ScTiGe4, film, in (010) orientation,, about 9 Å thick (on the ordered crystal's own axes), with La for the outermost Sc
functional: PBEsol
electronic DOS in a window of about ±0.2 eV centered on the Fermi energy: 0.576 states/eV per atom
near-E_F spin polarization: -2.56 %
largest local magnetic moment (spin contribution): 0.081 μ_B

Ni4Al in #74, (0 0 1)-oriented surface, 17.8 Å film
functional: HSE06
remark: doubtful: the cells may be in different spin or electronic states, so their differences needn't come from the stated change
electronic DOS in a window of about ±0.2 eV centered on the Fermi energy: 0.273 states/eV per atom
near-E_F spin polarization: 2.72 %
largest local magnetic moment (spin contribution): 0.807 μ_B

Ta2WAl in P4/mmm, (110) surface, 9.4 Å film
functional: r2SCAN
electronic DOS in a window of about ±0.2 eV centered on the Fermi energy: 0.719 states/eV per atom

AgGaTe2 in #160
functional: rMS-RPBEl
electronic DOS in a window of about ±0.2 eV centered on the Fermi energy: 0.235 states/eV per atom
avg. Fermi velocity v_F: 3.258 10⁵ m/s

Ti3WAl2C2 in P3m1, (11-20) surface, 6.0 Å film
functional: HSE06
electronic DOS in a window of about ±0.2 eV centered on the Fermi energy: 0.364 states/eV per atom

MnGaB in #65, (1 0 0)-oriented surface, 8.4 Å film
functional: PBEsol
electronic DOS in a window of about ±0.2 eV centered on the Fermi energy: 0.355 states/eV per atom
near-E_F spin polarization: 18.43 %
largest local magnetic moment (spin contribution): 2.340 μ_B

Ta5W in #123, (1 1 0)-oriented surface, 9.2 Å film
functional: HSE06
remark: doubtful
electronic DOS in a window of about ±0.2 eV centered on the Fermi energy: 0.621 states/eV per atom

La3CoAl3Sn2 in #189, (10-10)-oriented surface, 19.2 Å film
functional: HSE12s
electronic DOS in a window of about ±0.2 eV centered on the Fermi energy: 0.407 states/eV per atom

BaPd2Ga in #194
functional: HISS
electronic DOS in a window of about ±0.2 eV centered on the Fermi energy: 0.404 states/eV per atom

LuSn2, (001) film, about 8 Å thick, with Y for the outermost Lu
functional: HSE06
remark: doubtful
electronic DOS in a window of about ±0.2 eV centered on the Fermi energy: 0.379 states/eV per atom

LuNi, (010) film, about 8 Å thick, with Sc for the outermost Lu
functional: r2SCAN
electronic DOS in a window of about ±0.2 eV centered on the Fermi energy: 0.767 states/eV per atom

TiIrAu, film, in (100) orientation,, about 13 Å thick (on the ordered crystal's own axes), with Ag for the outermost Au
functional: LDA
electronic DOS in a window of about ±0.2 eV centered on the Fermi energy: 0.675 states/eV per atom

NbNi2 in #139
functional: WC
electronic DOS in a window of about ±0.2 eV centered on the Fermi energy: 0.586 states/eV per atom
avg. Fermi velocity v_F: 3.398 10⁵ m/s

OsOCl2 in Immm, sheet, 3 layers
functional: rev-vdW-DF2
electronic DOS in a window of about ±0.2 eV centered on the Fermi energy: 0.223 states/eV per atom

ordered CaMg1.5Zn0.5 in #194, (10-10)-oriented surface, 15.9 Å film
functional: OFR2
electronic DOS in a window of about ±0.2 eV centered on the Fermi energy: 0.669 states/eV per atom

CaAuZn3, (100) film, about 8 Å thick, with Pt for the outermost Au
functional: HSE06
remark: doubtful
electronic DOS in a window of about ±0.2 eV centered on the Fermi energy: 0.257 states/eV per atom